Computed values

With LDA, we obtain for orthorhombic CaO6PbZr2 [Pmm2, #25] (remark: doubtful) a hole mass (harmonic mean over directions) of 2.442 m_e.
With PBEsol, we obtain for Sc3YB2N6 [Cm] (-2% biaxial strain in the (100) plane) (remark: doubtful) a hole mass (harmonic mean over directions) of 1.476 m_e.